Computed values

r2SCAN+rVV10 predicts that ordered Sn0.5Ge0.5Se (space group Pmc21) has a ΔE for the lowest-energy site swap of two unlike atoms of -0.03 eV.
r2SCAN predicts that the (110) surface plane of Ga2NiCo (space group Fm-3m) (slab: large) has a r2SCAN-calculated hydrogen adsorption energy ΔE_H of -0.20 eV, a DFT-r2SCAN CO adsorption energy of -1.737 eV and a r²SCAN adsorption energy difference ΔE_H − ΔE_CO of 1.53 eV.
r2SCAN gives RhHg3Ag8Ge4Te8S8 (space group P1) a volume of 26.6 Å3/atom.
PBEsol gives ordered Ba0.25Sr0.75 (space group Pm-3m) a calculated band gap Eg of 0.00 eV.
r2SCAN predicts that InCa (space group I4/mmm) has a theoretical density of 4.55 g/cm^3, a signed distance to the hull of all other phases (positive above) of -45 meV/atom, a cohesive energy of the solid of 2.83 eV/atom and a DOS at EF of 0.39 per eV per atom.
r2SCAN gives Au3Sr2Ba2 (space group I213) a theoretical density of 7.21 g/cm^3, a signed distance to the hull of all other phases (positive above) of 24 meV/atom, a cohesive energy of the solid of 3.26 eV/atom and a DOS at EF of 0.65 per eV per atom.
r2SCAN predicts that ordered Hf1.5Zr0.5N (space group C2/m) has a volume of 15.7 Å3/atom.
PBEsol predicts that InCu2La2 (space group P4/mbm) has a magnetic moment per atom of 0.00 μ_B/atom.
r2SCAN gives the (24-1) surface plane of Sc3SbS (space group C2/c) a work function φ of 3.52 eV.
r2SCAN gives the (110) surface plane of ordered Mg0.75Cd0.25S (space group P-43m) a surface formation energy of 0.63 J m-2.
r2SCAN+U predicts that the (112) surface of LuY7Cr8Te8O48 (space group P-1) (remark: may be polar) has a surface formation energy of 1.36 J m-2.
r2SCAN+U predicts that Ba8HfTi7O24 (space group I4mm) has a volume of 13.1 Å3/atom.